Computed values

Compound; Space group; System; Method; Result
w-AlN; -; (Li_Al + Zn_Al) complex, charge 0, spin 3/2, about Cs symmetry, nucleus: Li with 4 N at 1.96 to 2.13 Å, part of the defect, 2.13 Å from the atom with the most spin; r2SCAN on HSE06 geometries; "isotropic ⁷Li hyperfine coupling a -4.17 MHz; axial ⁷Li hyperfine coupling b (A∥ = a + 2b) -1.25 MHz; quadrupole coupling eQVzz/h of ⁷Li 0.17 MHz; net spin on the atom (in its Voronoi cell) 0.098 electrons"
β-Ga2O3; -; (Li_Ga + Sn_Ga) complex, charge +1, spin 1, on the Ga site with 4 O at a mean 1.84 Å and the Ga site with 6 O at a mean 2.00 Å, about Cs symmetry, nucleus: Li with 4 O at 1.83 to 1.93 Å, part of the defect, 1.93 Å from the atom with the most spin; HSE06 hybrid DFT; "isotropic ⁷Li hyperfine coupling a -3.47 MHz; axial ⁷Li hyperfine coupling b (A∥ = a + 2b) -1.26 MHz; quadrupole coupling eQVzz/h of ⁷Li 0.25 MHz; field-gradient asymmetry η 0.37; net spin on the atom (in its Voronoi cell) -0.007 electrons; net s spin on the atom (in its PAW sphere) -0.001 electrons"
wurtzite GaN; -; (Li_Ga + H_i) complex, charge 0, spin 1/2, about Cs symmetry, nucleus: Li with 4 N at 1.89 to 2.39 Å, 1 H at 1.90 Å and 3 Ga at 2.59 to 2.69 Å, part of the defect, 2.12 Å from the atom with the most spin; HSE06 hybrid DFT; "isotropic ⁷Li hyperfine coupling a 2.12 MHz; axial ⁷Li hyperfine coupling b (A∥ = a + 2b) 3.92 MHz; quadrupole coupling eQVzz/h of ⁷Li 0.44 MHz; field-gradient asymmetry η 0.74; net spin on the atom (in its Voronoi cell) 0.034 electrons; net p spin on the atom (in its PAW sphere) 0.004 electrons"
InGaZnO4; P2/m; (Li_Zn + Mg_Zn) complex, Ga and Zn ordered in rows, charge +1, spin 1, about Cs symmetry, nucleus: Li with 4 O at 1.92 to 1.99 Å, part of the defect, 1.99 Å from the atom with the most spin; DD-PBE0 on HSE06 geometries; "isotropic ⁷Li hyperfine coupling a -3.33 MHz; axial ⁷Li hyperfine coupling b (A∥ = a + 2b) 1.26 MHz; quadrupole coupling eQVzz/h of ⁷Li -0.16 MHz; net spin on the atom (in its Voronoi cell) -0.009 electrons"
monoclinic HfO2; P21/c; (Ti_Hf + Li_i) complex, charge 0, spin 1/2, about C1 symmetry, nucleus: Li with 5 O at 1.86 to 2.10 Å, 1 Ti at 2.31 Å and 1 Hf at 2.66 Å, part of the defect, 2.31 Å from the atom with the most spin; PBEsol on HSE06 geometries; "isotropic ⁷Li hyperfine coupling a 15.7 MHz; axial ⁷Li hyperfine coupling b (A∥ = a + 2b) 3.58 MHz; quadrupole coupling eQVzz/h of ⁷Li -0.19 MHz; net spin on the atom (in its Voronoi cell) 0.041 electrons"